Calculated properties

r2SCAN+rVV10 run on amorphous SiO₂ surface model (OH coverage = 4.1 nm⁻²), band of the Hf-N stretch of N bonded to two C and Hf (one mode per cell) at the reacting site after the step (O)2Hf(NEtMe)2* + H2O → (O)2Hf(NEtMe)(OH)* + HNEtMe (earlier: Hf(NEtMe)4 binds at O-H and loses NEtMe as HNEtMe, then the grafted group loses NEtMe as HNEtMe to another O-H), cell covering 1.5 square nanometres (remark: one small patch, and a learned potential made the glass; the product may have lower forms; less sure, as it couples to atoms that were held) finished: relative weight of the specified vibration in the band = 30 %